Computed values

Crystal	Symmetry	System	Functional	Remark	Result	experimental value
trigonal MgCd₂ZnO₄	No. 156	-	r2SCAN	-	me* 0.19 m_0	-
hexagonal GaBNP	No. 187	+1.6% [112̄0] uniaxial strain	LDA (VWN)	-	calculated bandgap 0.2 eV	-
Ru3Ir5	Amm2	+2.4% biaxial strain in the (001) plane	r2SCAN	-	atomic volume 14 Å^3/atom	-
monoclinic ordered Si₀.₅Ge₂.₅N₄	No. 6	(001) in-plane biaxial strain of -0.75%	PBEsol	-	E_strain 1.645 meV/atom; avg. in-plane stress (+ = tension) -2.783 GPa	-
orthorhombic Zn₄S₅F₃	No. 44	-	PBE	-	density 3.416 g/cm^3; average nearest-neighbor distance 2.090 Å; lattice constant a 7.018 Å; b-axis lattice constant 7.501 Å; c lattice constant 8.843 Å; mean first-shell distance at the Zn site 2.250 Å	-
rhombohedral BiSbTe₃	No. 160	+4.5% shear, axes [112̄0] and [11̄00]	HSE03	doubtful: the gap is so narrow that the bands may be crossed or inverted	calculated bandgap 0.1 eV	-
As2S3	-	sheet	rSCAN	-	EA 3.8 eV	-
orthorhombic MgMnF₄	No. 65	in the MgCoF₄ lattice	HSE06	-	magnetization M 0.8 μ_B/atom	-
trigonal Al₃B₅As₈	No. 156	-	PBE+D3(BJ)	-	atomic volume 16 Å^3/atom	-
trigonal TaMoS₂Se₂	No. 156	-	r2SCAN+rVV10	-	DOS within ~0.2 eV of EF 0.412 states/eV per atom	-
orthorhombic Fe₂Co₂PdNi₃	No. 25	(001) in-plane biaxial strain of +3%	MACE-MPA-0 (machine-learned potential)	-	atomic volume 12 Å^3/atom	-
Zr4MoC5	R-3m	+2.4% uniaxial strain along [0001]	PET-OMAD-S (machine-learned potential)	-	atomic volume 12 Å^3/atom	-
ordered Hf₀.₅Zr₀.₅S₂	-	two-dimensional structure, uniaxial strain εyy = +3%, y in-plane and ⊥ shortest lattice vector	GLLB-SC	doubtful	me* 0.52 m_0	-
cubic perovskite calcium hafnate	-	at 9 GPa	PBE	doubtful	harmonic average of the effective mass of holes over crystal directions 1.264 m_0	-
CaCdZnS3	P3m1	-	PBE	-	static k value 10	-
CuAu-ordered Ga2PAs	P-4m2	-2% biaxial strain in the (001) plane	PBEsol	without LO-TO splitting	highest-frequency Γ mode without LO–TO splitting 354 1/cm	-
orthorhombic Ca₂ZnO₃	No. 71	-	LDA	-	calculated bandgap 2.6 eV	-
ordered ReSe₁.₅S₀.₅	-	two-dimensional structure	PBEsol	-	harmonic average of the effective mass of holes over crystal directions 1.374 m_0	-
In3PAs2	P3m1	-	PBEsol	-	lattice constant a 4.250 Å; c lattice constant 10.42 Å; density 5.351 g/cm^3; average nearest-neighbor distance 2.587 Å	-
orthorhombic ZrMoTi₂O₈	No. 21	-	PET-OMat-S (machine-learned potential)	-	atomic volume 13 Å^3/atom	-
tetragonal hafnia	-	-	PBE	doubtful: it includes the strain energy of another functional's geometry	heat of formation -3.6 eV/atom	HfO2 (phase not stated): formation enthalpy -273.6 kcal/mol, or -3.955 eV/atom (298.15 K, combustion calorimetry)
Pb5STe4	I4/mmm	+3% uniaxial strain along [100], other dimensions held	PET-OMAD-S (machine-learned potential)	-	E_strain 5.866 meV/atom; uniaxial tensile stress (negative in compression) 1.913 GPa	-
tetragonal Rb₂MgF₄	No. 139	in the K₂MgF₄ lattice	PBEsol	-	Voigt–Reuss–Hill shear modulus 21.86 GPa; Young's modulus E in the Hill approximation 59.74 GPa; single-crystal elastic constant C11 122.3 GPa; single-crystal elastic constant C12 46.95 GPa; single-crystal elastic constant C13 46.23 GPa	-
orthorhombic HfZrRe₂Si₂	No. 38	-1.5% [100] uniaxial strain	PBE	-	DOS within ~0.4 eV of EF 0.253 states/eV per atom; E_strain 2.885 meV/atom; uniaxial tensile stress (negative in compression) -3.816 GPa	-